Formula, Symmetry, Case, Theory, Remark, Density of states within about 0.4 eV of the Fermi level [states/eV per atom]
monoclinic Au4 Cu1 Pd3, C2/m, "V_Au^{×} center (next to 4 Au, 3 Cu and 5 Pd), cell size N_atoms = 32", r²SCAN, "doubtful: the average over energy may be far from the value at the Fermi level itself, and can even change the other way", 0.535
tetragonal Ag1 Cu3, P4/mmm, "Zn_Ag center, 25% Zn substitution", LDA, -, 0.284
Pd3Cu4, R-3, "Ag substituting for Cu (next to 8 Cu), 1 in 16", LDA, doubtful, 0.597
orthorhombic Pd5 Si1 Zn2, Pbam, "In_Zn center, sublattice concentration 1/8", GGA-PBEsol, -, 0.298